monoclinic ZnCdHgO$_{3}$ (C2/m) by MACE-MPA-0 (machine-learned potential) (remark: doubtful: the cell and its end members may not have kept one structure) → energy of mixing from Cd2HgO3 and Zn2HgO3 in the R-3m structure 27.57 meV/atom